Calculated properties

| compound | space group | method | result |
|---|---|---|---|
| NiF<sub>3</sub> (nickel(III) fluoride) | C2/m | r2SCAN+U+rVV10 | 3d orbital population per Ni atom (occupied states) 7.9; Ni 3d-band center vs. VBM (occupied states) -3.05 eV; 2p orbital population per F atom (occupied states) 5.5; F 2p-band center vs. VBM (occupied states) -2.76 eV |
| C<sub>13</sub>H<sub>15</sub>ClN<sub>2</sub>O<sub>4</sub> | P-1 | r2SCAN+rVV10 | 2p orbital population per N atom (occupied states) 3.2; N 2p-band center vs. VBM (occupied states) -5.93 eV; 3p orbital population per Cl atom (occupied states) 5.1; Cl 3p-band center vs. VBM (occupied states) -3.35 eV |
| Al<sub>6</sub>Cu<sub>5</sub>Zr<sub>3</sub> | Pmmn | r2SCAN | 4d orbital population per Zr atom (occupied states) 3.2; DOS-weighted average of E − E<sub>F</sub> over occupied Zr 4d states -2.02 eV; 3d orbital population per Cu atom (occupied states) 9.7; DOS-weighted average of E − E<sub>F</sub> over occupied Cu 3d states -3.71 eV; 3p orbital population per Al atom (occupied states) 2.5; DOS-weighted average of E − E<sub>F</sub> over occupied Al 3p states -3.28 eV |
| GdMo<sub>2</sub>O<sub>8</sub>Tl | P-3m1 | r2SCAN | 4f orbital population per Gd atom (occupied states) 7.1; Gd 4f-band center vs. VBM (occupied states) -1.93 eV; 4d orbital population per Mo atom (occupied states) 3.4; Mo 4d-band center vs. VBM (occupied states) -3.55 eV; 2p orbital population per O atom (occupied states) 4.7; O 2p-band center vs. VBM (occupied states) -1.83 eV |
| As<sub>7</sub>Rh<sub>12</sub>Y<sub>2</sub> | P-3 | r2SCAN | 4d orbital population per Y atom (occupied states) 2.0; DOS-weighted average of E − E<sub>F</sub> over occupied Y 4d states -3.25 eV; 4d orbital population per Rh atom (occupied states) 8.3; DOS-weighted average of E − E<sub>F</sub> over occupied Rh 4d states -2.92 eV; 4s orbital population per As atom (occupied states) 1.5; DOS-weighted average of E − E<sub>F</sub> over occupied As 4s states -12.69 eV |
| GaLa<sub>4</sub>Ni | P2<sub>1</sub>/m | r2SCAN | 4s orbital population per Ga atom (occupied states) 1.2; DOS-weighted average of E − E<sub>F</sub> over occupied Ga 4s states -5.71 eV; 4p orbital population per Ga atom (occupied states) 2.2; DOS-weighted average of E − E<sub>F</sub> over occupied Ga 4p states -1.11 eV |
| CaMo<sub>5</sub>O<sub>8</sub> | P2<sub>1</sub>/c | r2SCAN+U | 4d orbital population per Mo atom (occupied states) 4.2; Mo 4d-band center vs. VBM (occupied states) -3.20 eV; 2p orbital population per O atom (occupied states) 5.0; O 2p-band center vs. VBM (occupied states) -4.17 eV |
| CoNiPt2 | Cmmm | r2SCAN | 3d orbital population per Co atom (occupied states) 7.6; DOS-weighted average of E − E<sub>F</sub> over occupied Co 3d states -2.73 eV; 3d orbital population per Ni atom (occupied states) 8.7; DOS-weighted average of E − E<sub>F</sub> over occupied Ni 3d states -2.15 eV; 5d orbital population per Pt atom (occupied states) 9.0; DOS-weighted average of E − E<sub>F</sub> over occupied Pt 5d states -3.76 eV |